At the r²SCAN level, Cu2AgGeS4 (space group I-42m) shows a number of electrons in occupied 4d states per Ag atom of 9.8, a silver 4d band centre (filled states only, Fermi level at zero) of -3.54 eV, a number of electrons in occupied 3d states per Cu atom of 9.6, a copper 3d band centre (filled states only, Fermi level at zero) of -2.05 eV, a number of electrons in occupied 4s states per Ge atom of 1.2 and a germanium 4s band centre (filled states only, Fermi level at zero) of -10.50 eV. At the r²SCAN level, Zn3CoCa (space group Cmcm) shows a number of electrons in occupied 3d states per Co atom of 8.0, a cobalt 3d band centre (filled states only, Fermi level at zero) of -2.18 eV, a number of electrons in occupied 3d states per Zn atom of 10 and a zinc 3d band centre (filled states only, Fermi level at zero) of -7.47 eV. According to r²SCAN, cubic Laves phase Ir2Tm has a number of electrons in occupied 5d states per Tm atom of 2.1, a thulium 5d band centre (filled states only, Fermi level at zero) of -3.11 eV, a number of electrons in occupied 5d states per Ir atom of 7.9 and an iridium 5d band centre (filled states only, Fermi level at zero) of -3.17 eV. According to r²SCAN, Ca2AgZn3 (space group Fmmm) has a number of electrons in occupied 4d states per Ag atom of 9.9, a silver 4d band centre (filled states only, Fermi level at zero) of -5.10 eV, a number of electrons in occupied 3d states per Zn atom of 10 and a zinc 3d band centre (filled states only, Fermi level at zero) of -7.38 eV. At the r²SCAN level, La2Co (space group P-1) shows a number of electrons in occupied 5d states per La atom of 2.3, a lanthanum 5d band centre (filled states only, Fermi level at zero) of -1.53 eV, a number of electrons in occupied 4f states per La atom of 0.2, a lanthanum 4f band centre (filled states only, Fermi level at zero) of -1.39 eV, a number of electrons in occupied 3d states per Co atom of 7.9 and a cobalt 3d band centre (filled states only, Fermi level at zero) of -1.71 eV. At the r²SCAN+rVV10 level, C15H13ClN2O (space group P2_1) shows a number of electrons in occupied 2p states per N atom of 3.8, a VBM-referenced center of mass of the occupied N 2p partial DOS of -4.28 eV, a number of electrons in occupied 3p states per Cl atom of 5.1 and a VBM-referenced center of mass of the occupied Cl 3p partial DOS of -3.13 eV. According to r²SCAN, HgRb2GeO4 (space group I-4) has a number of electrons in occupied 4p states per Ge atom of 1.0, a VBM-referenced center of mass of the occupied Ge 4p partial DOS of -3.27 eV, a number of electrons in occupied 2p states per O atom of 5.2 and a VBM-referenced center of mass of the occupied O 2p partial DOS of -1.80 eV. According to r²SCAN+U, Ru-1212 (RuCu2GdSr2O8) (space group P4/mbm) has a number of electrons in occupied 5d states per Gd atom of 1.2, a gadolinium 5d band centre (filled states only, Fermi level at zero) of -3.35 eV, a number of electrons in occupied 4f states per Gd atom of 7.1, a gadolinium 4f band centre (filled states only, Fermi level at zero) of -2.89 eV, a number of electrons in occupied 3d states per Cu atom of 9.2 and a copper 3d band centre (filled states only, Fermi level at zero) of -3.71 eV.